DFT results

FeCo2Ni in P4/mmm (+3.6% (001) biaxial strain) was studied in DFT (PBEsol), where its cell parameter a equals 2.532 angstrom, its unit-cell parameter c equals 6.759 angstrom, its calculated density equals 8.903 g/cc, its avg. NN distance rNN equals 2.456 angstrom, its shortest Fe nearest-neighbour distance equals 2.474 angstrom and its longest Fe–X distance (X = first-shell neighbor) equals 2.532 angstrom.